DFT results

HSE06-D3(BJ)//r2SCAN+rVV10 predicts that the reaction Si2H6(g) + H* → SiH3* + SiH4(g) (exchange with a surface group; the molecule's Si atom gives one of its own H atoms to the leaving group, and takes the surface's) at a surface Si atom that is rebonded to a step on H-covered Si(001)-2×1 with rebonded SB steps (4.73 nm² cell) (remark: not checked against measurements) has an E_ads before reaction (negative = bound) of -0.56 eV, a reaction energy after desorption of the gaseous product, relative to the separated reactants of -0.38 eV, an E(adsorbed products) − E(separated reactants), before desorption of -0.67 eV and a desorption energy of the volatile product of 0.29 eV.
rev-vdW-DF2//r2SCAN+rVV10 predicts that the reaction Hf-O-H* + SiMe3(NMe2) → Hf-O-SiMe3* + HNMe2 (next cycle's ligand exchange; following O-H* + HfCl4 → O-HfCl3* + HCl and then O-HfCl3* + H2O → O-HfCl2(OH)* + HCl and then O-HfCl2(OH)* + H2O → O-HfCl(OH)2* + HCl and then O-HfCl(OH)2* + H2O → O-Hf(OH)3* + HCl; the grafted Hf is bonded to one O and one OH of the surface) on α-cristobalite SiO2(101) with 4.9 single silanols per nm² (1.63 nm² cell) (remark: not checked against measurements) has an E_ads before reaction (negative = bound) of -0.83 eV, a reaction energy after desorption of the gaseous product, relative to the separated reactants of -0.98 eV, an E(adsorbed products) − E(separated reactants), before desorption of -1.23 eV and a desorption energy of the volatile product of 0.24 eV.